Calculated properties

- Au3Ni2LaSb4 [Amm2, no. 38]: r²SCAN+rVV10 ρ_calc 10.20 g/cm³, energy above the lowest-energy combination of other phases 278 meV/atom, cohesive energy (E_coh) 3.87 eV/atom, DOS at the Fermi level 0.37 per eV per atom
- ZnGeN2 (zinc germanium nitride) [P3m1, no. 156]: DFT-r2SCAN ρ_calc 5.98 g/cm³, cohesive energy (E_coh) 3.86 eV/atom, DOS at the Fermi level 0.015 per eV per atom
- Ba5Bi2O2 [P4/mmm]: r²SCAN+rVV10 ρ_calc 6.19 g/cm³, energy above the lowest-energy combination of other phases 42 meV/atom, cohesive energy (E_coh) 4.37 eV/atom
- BeCd2Te3 [Cc, no. 9]: r²SCAN+rVV10 ρ_calc 5.71 g/cm³, energy above the lowest-energy combination of other phases 20 meV/atom, cohesive energy (E_coh) 2.82 eV/atom
- SnCuCa2GeAs [P63mc, no. 186]: DFT-r2SCAN ρ_calc 4.90 g/cm³, energy above the lowest-energy combination of other phases 19 meV/atom, cohesive energy (E_coh) 3.75 eV/atom, DOS at the Fermi level 0.01 per eV per atom
- CuBi [P3]: DFT (LDA) ρ_calc 10.23 g/cm³, energy above the lowest-energy combination of other phases 100 meV/atom, DOS at the Fermi level 0.39 per eV per atom
- MoNSeO7 [P-1, no. 2]: r²SCAN+rVV10 ρ_calc 3.64 g/cm³, energy above the lowest-energy combination of other phases 26 meV/atom, cohesive energy (E_coh) 4.45 eV/atom
- Ir4Cu3O12 [Im-3, no. 204]: r²SCAN+U ρ_calc 9.41 g/cm³, energy above the lowest-energy combination of other phases 63 meV/atom, DOS at the Fermi level 0.42 per eV per atom
- WIrO6 [R-3, no. 148]: r²SCAN+U ρ_calc 7.58 g/cm³, energy above the lowest-energy combination of other phases 97 meV/atom, DOS at the Fermi level 0.14 per eV per atom
- ZnFeMn2NbZr [C2/m, no. 12]: DFT-r2SCAN ρ_calc 7.54 g/cm³, cohesive energy (E_coh) 4.21 eV/atom, DOS at the Fermi level 0.858 per eV per atom
- ScCu2O2F [Pnna, no. 52], without spin polarization: DFT-r2SCAN ρ_calc 4.90 g/cm³, cohesive energy (E_coh) 5.23 eV/atom
- PtNiZnMgS4 [P4/nmm, no. 129]: r²SCAN+rVV10 ρ_calc 6.07 g/cm³, energy above the lowest-energy combination of other phases 171 meV/atom, cohesive energy (E_coh) 4.11 eV/atom, DOS at the Fermi level 0.22 per eV per atom